Formula & Space group & System & Theory & Remark & Result \\
\hline
antiperovskite La$_{3}$InO & Pm$\bar{3}$m, cubic & neutral vacant lanthanum site, 40-atom cell & vdW-DF2 & - & electronic DOS in a window of about ±0.4 eV centered on the Fermi energy 0.752 states/eV per atom \\
Sn3Ge7Si2 & C2 & neutral Sn vacancy (next to 2 Ge and 2 Sn), 36-atom cell & optB88-vdW & - & electronic DOS in a window of about ±0.4 eV centered on the Fermi energy 0.154 states/eV per atom \\
Co$_{3}$ZnGa$_{2}$ & P4/mmm, tetragonal & - & HSE06 & - & electronic DOS in a window of about ±0.4 eV centered on the Fermi energy 0.221 states/eV per atom \\
V$_{9}$W$_{2}$ & C2/m, monoclinic & - & vdW-DF3-opt2 & - & electronic DOS in a window of about ±0.4 eV centered on the Fermi energy 1.385 states/eV per atom \\
BaCaPtAl & R3m, rhombohedral & potassium replacing barium, 1 in 7 & MS1 & - & electronic DOS in a window of about ±0.4 eV centered on the Fermi energy 0.825 states/eV per atom \\
Ti$_{4}$VCrN$_{6}$ & C2/m, monoclinic & neutral vacant titanium site (site 1 of 2), 24-atom cell & r²SCAN & doubtful: the cells may be in different spin or electronic states, so their differences needn't come from the stated change & electronic DOS in a window of about ±0.4 eV centered on the Fermi energy 0.317 states/eV per atom; spin polarization around the Fermi energy -17.33 %; total magnetization of the cell 2.241 μB \\
SrPd2SnAs & Cmme & - & PBEsol & - & electronic DOS in a window of about ±0.4 eV centered on the Fermi energy 0.502 states/eV per atom \\
Y$_{4}$AlFe$_{3}$I$_{4}$ & Cm, monoclinic & - & rev-vdW-DF2 & - & electronic DOS in a window of about ±0.4 eV centered on the Fermi energy 0.634 states/eV per atom; mixing enthalpy with respect to P$\bar{3}$m1 YAlI and P$\bar{3}$m1 YFeI 8.730 meV per atom \\